bare Cu(100) surface, ordered monolayer of the alkyne C6H10 (R-C≡CH → RCC* + ½ H2, R = butyl), coverage 3.94 molecules nm⁻², 1 per surface cell by rev-vdW-DF2 -> number of gauche bonds in the tails 0 per cell, mean number of bonds to the surface 6 per molecule, mean bond length from the molecule's C to the surface's Cu 2.13 Å
bare anatase TiO2(101), ordered monolayer of the sulfonic acid C18H38O3S (R-SO3H → RSO3* + H*, R = octadecyl, H* on a surface anion), 2.58 molecules per nm², 1 per cell by rev-vdW-DF2 -> number of gauche bonds in the tails 0 per cell, mean number of bonds to the surface 2 per molecule, mean bond length from the molecule's O to the surface's Ti 2.09 Å
bare W(110), ordered monolayer of the phosphonic acid C12H27O3P (R-PO(OH)2 → RPO3* + H2, R = dodecyl), 3.54 molecules per nm², 1 per cell by rev-vdW-DF2 -> number of gauche bonds in the tails 0 per cell, mean number of bonds to the surface 3 per molecule, mean bond length from the molecule's O to the surface's W 2.07 Å
bare Mo(110) surface, ordered monolayer of the carboxylic acid C5H10O2 (R-COOH → RCOO* + ½ H2, R = butyl), coverage 4.09 molecules nm⁻², 2 per surface cell by rev-vdW-DF2 (remark: a carboxylate has bent over, and binds through its carbon too) -> number of gauche bonds in the tails 0 per cell, mean number of bonds to the surface 6 per molecule, mean bond length from the molecule's O to the surface's Mo 2.18 Å, mean bond length from the molecule's C to the surface's Mo 2.44 Å
β-Si$_3$N$_4$(0001) with surface densities of 6.0 nm⁻² for OH and 6.0 nm⁻² for NH, ordered monolayer of the silanetriol C11H26O3Si (O-H* + R-Si(OH)3 → O-Si(OH)2R* + H2O, R = undecyl), coverage 2 molecules nm⁻², 1 per surface cell by rev-vdW-DF2 (remark: the silanes aren't cross-linked) -> number of gauche bonds in the tails 0 per cell, mean number of bonds to the surface 1 per molecule, bond length from the molecule's Si to the surface's O 1.69 Å